## Sc5Se4 (space group I4/m), no spin
r2SCAN+rVV10 results
density: 4.68 g cm⁻³
cohesive energy: 5.12 eV/atom
density of states at the Fermi level: 0.66 per eV per atom